First-principles data

crystal	system	method	remark	Hirshfeld moment of K [μB]	net spin moment [μB]
one K atom on free-standing monolayer 1H-MoSe2 with O in place of one Se of the upper face	where it lands from above	r2SCAN+rVV10	the spin state depends on the k-mesh	0.00	1